Simulation summary

1. NiRuSc₂ (Fm3̄m): PBEsol density of states within about 0.2 eV of the Fermi energy 0.431 states/eV per atom, average v_F 4.358 10⁵ m/s, Hill shear modulus 60.18 GPa, Young's modulus (Voigt–Reuss–Hill average) 157.9 GPa, C11 216.8 GPa, C12 101.6 GPa